First-principles data

[PET-OMAD-S (machine-learned potential)] ordered Cd0.6Zn0.4Te (Cm): enthalpy of formation = -0.4 eV per atom
[LAK] La5InSe4 (I4/m) (remark: doubtful: it includes the strain energy of another functional's geometry): enthalpy of formation = -1.8 eV per atom
[DFT-PBEsol] ordered In0.25Al0.75P0.75As0.25 (P3m1): enthalpy of formation = -0.4 eV per atom
[PET-OMat-S+D3(BJ) (machine-learned potential)] BiInSe2Te (R-3m): enthalpy of formation = -0.4 eV per atom
[DFT (LDA)] TiMnPtZn (I-4m2) (remark: doubtful: it includes the strain energy of another functional's geometry): enthalpy of formation = -0.4 eV per atom
[PET-OMat-S (machine-learned potential)] LiZrPdAl (P-43m): enthalpy of formation = -0.5 eV per atom
[hybrid DFT (HSE06)] Co2NbGe2 (I4/mmm): enthalpy of formation = 0.0 eV per atom
[DFT-PBEsol] MgW5Se8 (F-43m): enthalpy of formation = 0.0 eV per atom
[BEEF-vdW] TiMo5NiPt (Pmm2) (remark: doubtful: it includes the strain energy of another functional's geometry): enthalpy of formation = -0.1 eV per atom
[LAK] ordered Hf0.25Zr0.75CoPtIn (P-43m) (remark: doubtful: it includes the strain energy of another functional's geometry): enthalpy of formation = -0.7 eV per atom
[DFT (r2SCAN)] V2PdAu (P4/mmm): enthalpy of formation = -0.1 eV per atom
[r²SCAN+SOC] MgZn3Hg2S6 (P1) (remark: doubtful: it includes the strain energy of another functional's geometry): enthalpy of formation = -0.9 eV per atom
[DFT (r2SCAN)] Ir7Cd (Fm-3m): enthalpy of formation = 0.1 eV per atom
[DFT (r2SCAN)] YCoOsGe2 (I-4m2): enthalpy of formation = -0.5 eV per atom
[DFT (r2SCAN)] Ga4Al2As3Bi3 (P3m1): enthalpy of formation = -0.2 eV per atom
[DFT (r2SCAN)] MgV5O12 (C2): enthalpy of formation = -2.6 eV per atom
[hybrid DFT (HSE06)] Sc3Y2Ga2N7 (R3m): enthalpy of formation = -1.4 eV per atom
[DFT-PBE] V2NiB2 (Pnnm): enthalpy of formation = -0.6 eV per atom
[DFT (r2SCAN)] Sn2TiSe5Te (P3m1) (remark: doubtful: it includes the strain energy of another functional's geometry): enthalpy of formation = -0.6 eV per atom
[r²SCAN+D3(BJ)] SrBi2S4 (Cmcm): enthalpy of formation = -1.1 eV per atom
[DFT-PBEsol] TaAu2Pd (Pmmn): enthalpy of formation = -0.2 eV per atom
[r²SCAN+SOC] Hf3Ga2 (P4/mbm): enthalpy of formation = -0.5 eV per atom
[MACE-MPA-0 (machine-learned potential)] Ni2AuAl4 (R-3m): enthalpy of formation = -0.4 eV per atom
[PET-OMat-S (machine-learned potential)] Mo2V2FeCoGa2 (P-4m2): enthalpy of formation = 0.0 eV per atom
[AM05] TaWCo3Al3 (Pmm2) (remark: doubtful: it includes the strain energy of another functional's geometry): enthalpy of formation = -0.1 eV per atom
[hybrid DFT (HSE06)] TiTa6Nb2 (P-3m1) (remark: doubtful: it includes the strain energy of another functional's geometry): enthalpy of formation = 0.0 eV per atom
[SevenNet-0 (machine-learned potential)] Co3Si2 (P4/mmm): enthalpy of formation = -0.4 eV per atom
[r²SCAN+D3(BJ)] ZrSnPt3Se10 (P3m1): enthalpy of formation = -0.7 eV per atom
[DFT (LDA)] FeBi2F8 (C2/m) (remark: doubtful: it includes the strain energy of another functional's geometry): enthalpy of formation = -2.4 eV per atom
[r²SCAN+D3(BJ)] Sc2Te2S (R-3m): enthalpy of formation = -1.6 eV per atom
[OFR2] distrontium iridium tetroxide (I4/mmm): enthalpy of formation = -2.0 eV per atom
[hybrid DFT (HSE06)] MgAg2SnTe4 (Aem2): enthalpy of formation = -0.4 eV per atom